trigonal AlW (P3m1) by DFT (r2SCAN) -> formation energy from the elements 0.14 eV per atom
IrCo (R-3m), -0.8% biaxial strain in the (11-20) plane by DFT (PBE) -> average DOS within approximately ±0.4 eV of the Fermi level 1.254 states/eV per atom, largest single-site spin moment (m$_{max}$) 1.464 μB
trigonal NbTa$_{2}$ReTe$_{8}$ (P3m1) by optB88-vdW -> formation energy from the elements -0.25 eV per atom
triclinic Mn$_{3}$FeCu$_{3}$O$_{8}$ (P$\bar{1}$) by PBE+U -> unit cell dimension a 5.652 Å, unit-cell parameter b 5.836 Å, cell length c 6.386 Å
orthorhombic BaPbZr$_{2}$O$_{6}$ (Amm2), +4.5% biaxial strain in the (001) plane by MACE-MPA-0+D3(BJ) (machine-learned potential) -> volume per atom 15.9 Å^3/atom
tetragonal Li$_{2}$PbSnTe$_{4}$ (I$\bar{4}$) by DFT (PBEsol) -> volumetric mass density 4.972 g/cm3, mean nearest-neighbor separation 2.793 Å, unit cell dimension a 6.533 Å, cell length c 13.30 Å, mean distance between the lithium site and the 4 closest atoms 2.774 Å
Ge2Sb2S5 (Cm) by DFT (PBE) -> formation energy from the elements -0.20 eV per atom
CdSeMoO6, sheet, +1.5% biaxial strain in its plane by HSE06@PBE -> calculated direct band gap 5.056 eV
Ni3Si (Pm-3m), -1% biaxial strain in the (001) plane by PET-OMat-S (machine-learned potential) -> strain energy 2.257 meV atom⁻¹, mean in-plane stress (negative in compression) -3.413 GPa
tetragonal LaZnSbO (P4/nmm) by SevenNet-l3i5 (machine-learned potential) -> formation energy from the elements -1.77 eV per atom
wurtzite GaSb (P63mc) by AM05 -> volume per atom 28.7 Å^3/atom
trigonal Bi$_{7}$AsTe$_{4}$ (P3m1) by PBE+D3(BJ) -> formation energy from the elements -0.07 eV per atom
orthorhombic Ag$_{2}$CuSn (Pmm2) by DFT (r2SCAN) -> longest Cu–neighbour distance in the first coordination sphere 3.007 Å
hexagonal Na$_{5}$AgTe$_{3}$ (P$\bar{6}$2m) by HSE06@PBE -> calculated direct band gap 1.381 eV
indium monoselenide (InSe), two-dimensional crystal by hybrid DFT (HSE06) -> calculated E$_{g}$ 2.59 eV
orthorhombic BaCuF$_{4}$ (Cmc2$_{1}$), +3% biaxial strain in the (001) plane, other dimensions held by rSCAN -> largest single-site spin moment (m$_{max}$) 0.781 μB